InGaZnO4 in a low-density amorphous state at 4.75 g/cm³, In atom (bonded to 5 O; 3.88 Å from the defect) at an O vacancy holding one H (charge +1; as H on metal; the missing O was bonded to 2 In, 1 Ga and 1 Zn; nearest metals Zn at 2.1 Å, Ga at 2.2 Å, In at 2.6 Å, In at 2.7 Å and Ga at 3.3 Å) by r2SCAN meta-GGA (remark: such values missed their lab check, which had only other elements; a learned potential made the glass; the sign means little, as η is near 1) => quadrupole coupling C_Q of ¹¹⁵In -185 MHz, field-gradient asymmetry η 0.99
amorphous SiO2 slab with 4.1 Si-bound CH3 groups per nm² of surface, etch step (*O)3Si(CH3) + H2O(g) → (*O)2Si(CH3)(OH) + *OH (H2O breaking the Si-O back bond), surface Si with pre-reaction bonds to O of 1.62, 1.64 and 1.67 Å and to C of 1.85 Å, of which the 1.62 Å one breaks, lateral cell area 1.45 nm² by r2SCAN+rVV10 (remark: not checked against measurements; may include the release of crowding strain; one patch of a glass that a learned potential made; one site of one small amorphous model) => reaction energy (from the separated reactants to the product) 0.26 eV
electron-impact ion-pair formation from gas-phase TeO(OH) yielding TeO⁺ and OH⁻ by B2GP-PLYP-D3(BJ)//ωB97X-D3(BJ) (remark: not checked against measurements) => thermochemical threshold energy at 0 K 10.06 eV